Simulation summary

We ran r2SCAN+rVV10 on AlCs6Sb3 [P21/m] and found that its E_f is -0.64 eV per atom.